Simulation summary

Task: estimate the DD-PBE0 on HSE06 geometries result for Cr at the Sn position in cassiterite (tin(IV) oxide) (charge 0, spin 1, about D2h symmetry, nucleus: Cr with 6 O at 1.93 to 1.96 Å, part of the defect and with the most spin) (remark: transition-metal guests' couplings missed their lab check; the orbital term is left out, and may be large).
Answer: isotropic ⁵³Cr hyperfine coupling constant 29.4 MHz and axial part (A∥ − A_iso)/2 of the ⁵³Cr hyperfine tensor -9.52 MHz